First-principles data

isolated neutral Te–Hf atom pair, lowest-energy state found, zero impact parameter, as a function of c.m. collision energy; scalar-relativistic PBE0 (remark: not checked against measurements; lacks spin-orbit coupling, which matters here); distance of closest approach r_0 at E = 1 eV 1.978 angstrom; distance of closest approach r_0 at E = 3 eV 1.915 angstrom; distance of closest approach r_0 at E = 10 eV 1.770 angstrom; distance of closest approach r_0 at E = 30 eV 1.552 angstrom; distance of closest approach r_0 at E = 100 eV 1.255 angstrom